First-principles data

the dissociation of adsorbed SiH3N(CH3)2 into adsorbed SiH2N(CH3)2 and H on the Ta-covered, Si-terminated TaSi2(10-12) surface (17.7 Ta nm⁻²) (cell cross-section 1.53 nm^2) was studied in harmonic transition-state theory on RPBE//rev-vdW-DF2 (remark: the layer has a lower arrangement that the search missed; may be too fast, as any rise to the separated fragments isn't counted), where its log10 of the probability of reaction per surface impingement from the gas at 300 °C equals 0.0.

Within r2SCAN on HSE06 geometries, a Cl-on-O substitution complexed with a C-on-O substitution in monoclinic ZrO2 (charge -2, spin 1/2, on the O site with 4 Zr at a mean 2.21 Å and the O site with 3 Zr at a mean 2.09 Å, about C1 symmetry, nucleus: Zr with 6 O at 2.11 to 2.28 Å and 1 Cl at 2.41 Å, with the most spin) (remark: hardly checked against measurements for such a metal; much of the isotropic part may be the PAW potential's error; the isotropic part is numerically unsure by about 3 MHz; the orbital term is left out, and may be large; the isotropic part lacks core polarization; in a test radical the isotropic part was over 25% off the all-electron value) is found to have an a_iso(⁹¹Zr) of 46.4 MHz.

Within HSE06//r2SCAN+rVV10, an isolated Fe atom on a single MoTe2 layer (remark: the same calculation in r2SCAN+rVV10 missed its lab check on barriers; assumes that the spin changes freely along the path) is found to have an activation energy for adatom hopping along the easiest direction of 0.013 eV.

a bilayer of GaSe-type Ga2SSe (Se-Ga-Ga-S from the bottom) on PtSe2 in AbC AccA stacking (sites labeled bottom to top, uppercase for anions and lowercase for cations, strained to the same lattice parameter) was studied in rev-vdW-DF2 (remark: not checked against measurements), where its energy of the valence band top measured from the vacuum level above equals -5.694 eV and its conduction-band minimum (CBM) measured from the upper-surface vacuum level equals -4.532 eV.

oxalic-acid-induced rupture of the Sn-O linkage in the Sn(OH)3-OSn(OH)3 cluster (a model of SnO2) in aqueous solution (3 additional explicit H₂O, etchant at 1 mol L⁻¹, path starting with binding of the new group at the metal center) was studied in ωB97M-V/SMD//B3LYP-D4 (remark: this method missed its lab check; includes the metal's uptake of water; the metal may hold too few waters; forms with a further bridge, which can be much lower, were left out), where its ΔG(separated reactants → reactant complex) at 25 °C equals -75.5 kJ/mol, its relative Gibbs energy of TS1 (Sn-O formation, 25 °C, separated reactants taken as zero) equals -74.3 kJ/mol, its relative Gibbs energy of intermediate 1 (bond intact, new group other than H2O on the metal center, 25 °C, separated reactants = 0) equals -104.6 kJ/mol, its ΔG(separated reactants → transition state 2) for forming the Sn–O bond at 25 °C equals -84.3 kJ/mol, its Gibbs energy of the 2nd intermediate with respect to the infinitely separated reactants at 25 °C (bond retained, new group other than water coordinated to the metal) equals -154.5 kJ/mol and its ΔGPC relative to isolated reactants (T = 25 °C) equals -127.0 kJ/mol.

Within G0W0@ωB97X-D3(BJ)//ωB97X-D3(BJ), gaseous VO(OH) (name: hydroxooxovanadium) (remark: not checked against measurements) is found to have a negative of the energy of occupied level 7 relative to vacuum, counted from the highest, degenerate levels grouped of 29.9 eV.

An In atom (bonded to 6 O at 2.07 to 2.48 Å) (the higher in coupling of 2 such) in amorphous In-Ga-Zn oxide (In:Ga:Zn = 10:1:1) (defect-free, quenched sample 6) was studied in LAK on r2SCAN geometries (remark: such values missed their lab check, which had only other elements; a learned potential made the glass; the sign means little, as η is near 1), where its ¹¹⁵In NMR quadrupolar coupling parameter C_Q equals 196 MHz.

The O atom (of those within 4 Å) whose 1s level changes most at an O vacancy holding one H (charge -1; with two electrons trapped on metals) in non-crystalline In–Ga–Zn oxide with [In]:[Ga]:[Zn] = 5:1:6 was studied in HSE06 ΔSCF on r2SCAN geometries (remark: not checked against measurements; a learned potential made the glass; most sites may ionize in a larger cell; some sites aren't minima in HSE06; some sites include a lasting rearrangement of the glass; most sites are probably less stable than at charge +1), where its site-to-site variation (1σ) in the O 1s core-level shift across 28 sites equals 0.57 eV.